First-principles data

At the PET-OMAD-S (machine-learned potential) level, B2NP (P-4m2) shows a formation energy from the elements of -0.4 eV atom⁻¹.
At the r2SCAN+SOC level, MgLaPd$_{2}$ (P4/mmm, tetragonal) shows a formation energy from the elements of -0.7 eV atom⁻¹.
According to PET-OMat-S (machine-learned potential), LaIrPt (P$\bar{6}$m2, hexagonal) has a formation energy from the elements of -0.8 eV atom⁻¹.
At the DFT (r2SCAN) level, HfRu$_{2}$Sb (P4/mmm, tetragonal) shows a formation energy from the elements of -0.5 eV atom⁻¹.
At the MACE-MPA-0 (machine-learned potential) level, MgScNiCu (F-43m) shows a formation energy from the elements of -0.3 eV atom⁻¹.
At the rMS-RPBEl level, In$_{3}$SbS$_{3}$ (Cm, monoclinic) (remark: doubtful: it includes the strain energy of another functional's geometry) shows a formation energy from the elements of -0.3 eV atom⁻¹.
At the DFT (LDA) level, Sc$_{2}$GeTe$_{4}$ (C2/m, monoclinic) shows a formation energy from the elements of -0.9 eV atom⁻¹.
At the MS-B86bl level, In$_{6}$PSb$_{3}$As$_{2}$ (C2, monoclinic) (remark: doubtful: it includes the strain energy of another functional's geometry) shows a formation energy from the elements of -0.1 eV atom⁻¹.
At the SOGGA level, Lu3Zr (Pm-3m) shows a formation energy from the elements of 0.1 eV atom⁻¹.
According to hybrid DFT (HSE06), Al$_{6}$BP$_{7}$ (R3m, rhombohedral) (remark: doubtful: it includes the strain energy of another functional's geometry) has a formation energy from the elements of -0.6 eV atom⁻¹.
At the hybrid DFT (HSE06) level, Zn$_{4}$SSe$_{2}$Te (I$\bar{4}$2m, tetragonal) shows a formation energy from the elements of -0.8 eV atom⁻¹.
At the MACE-MPA-0 (machine-learned potential) level, AuCuAl (P3m1) shows a formation energy from the elements of -0.2 eV atom⁻¹.
At the hybrid DFT (HSE06) level, LiSr$_{2}$NS (P4/mmm, tetragonal) (remark: doubtful: it includes the strain energy of another functional's geometry) shows a formation energy from the elements of -1.2 eV atom⁻¹.
At the PET-MAD-S 1.6 (machine-learned potential) level, In4GaN5 (I-4) shows a formation energy from the elements of -0.2 eV atom⁻¹.
At the SOGGA level, Sn2F3Cl (Cmcm) (remark: doubtful: it includes the strain energy of another functional's geometry) shows a formation energy from the elements of -1.9 eV atom⁻¹.
At the PET-MAD-S 1.6 (machine-learned potential) level, Au$_{2}$B (Pnnm, orthorhombic) (remark: doubtful: it relaxed to a cell whose proportions differ from the given one's by over 8%) shows a formation energy from the elements of 0.5 eV atom⁻¹.
At the DFT (r2SCAN) level, CaFeS2O8 (C2/m) shows a formation energy from the elements of -1.9 eV atom⁻¹.
According to r2SCAN+rVV10, YK$_{2}$BiSeS$_{3}$ (Pm, monoclinic) has a formation energy from the elements of -1.6 eV atom⁻¹.
At the LAK level, MgCd$_{4}$SeTe$_{4}$ (Imm2, orthorhombic) (remark: doubtful: it includes the strain energy of another functional's geometry) shows a formation energy from the elements of -0.7 eV atom⁻¹.
According to MACE-MPA-0 (machine-learned potential), Sc$_{3}$Pt$_{2}$Ga (P4/mmm, tetragonal) has a formation energy from the elements of -1.0 eV atom⁻¹.
At the MACE-MPA-0 (machine-learned potential) level, Ca$_{3}$InO (Pm$\bar{3}$m, cubic) shows a formation energy from the elements of -1.5 eV atom⁻¹.
According to hybrid DFT (HSE06), hexagonal Ti3AgN (P63/mmc, No. 194) (remark: doubtful: it includes the strain energy of another functional's geometry) has a formation energy from the elements of -0.7 eV atom⁻¹.
According to MACE-MPA-0 (machine-learned potential), AlBNP (Pmc21) has a formation energy from the elements of -0.6 eV atom⁻¹.
According to PET-OMat-S (machine-learned potential), Hg$_{2}$Cd$_{4}$SeTe$_{5}$ (P3m1, trigonal) has a formation energy from the elements of -0.4 eV atom⁻¹.
At the PET-MAD-S 1.6 (machine-learned potential) level, LiCaScF6 (P3) shows a formation energy from the elements of -4.0 eV atom⁻¹.
At the DFT-PBEsol level, V$_{2}$Ti$_{2}$CN (Pm, monoclinic) (remark: doubtful: it relaxed to a cell whose proportions differ from the given one's by over 8%) shows a formation energy from the elements of -1.0 eV atom⁻¹.
At the PET-OMat-S (machine-learned potential) level, In$_{3}$AlSb$_{2}$As$_{2}$ (R3m, rhombohedral) shows a formation energy from the elements of -0.2 eV atom⁻¹.
At the DFT (LDA) level, NiP2 (P21/c) shows a formation energy from the elements of -0.4 eV atom⁻¹. In the lab, NiP2 (C2/c) shows a formation enthalpy of -129.3 kJ/mol (298 K, relative to white phosphorus).
At the rVV10 level, SnBr$_{2}$I$_{2}$ (C2/c, monoclinic) shows a formation energy from the elements of -0.8 eV atom⁻¹.
According to DFT (LDA), HfZn$_{2}$ (P6/mmm, hexagonal) has a formation energy from the elements of -0.3 eV atom⁻¹.
At the DFT (r2SCAN) level, MgK$_{2}$ZnH$_{2}$F$_{4}$ (I4/mmm, tetragonal) shows a formation energy from the elements of -2.2 eV atom⁻¹.
According to DFT (r2SCAN), LiBa$_{2}$CuBi$_{2}$ (P$\bar{6}$m2, hexagonal) has a formation energy from the elements of -0.8 eV atom⁻¹.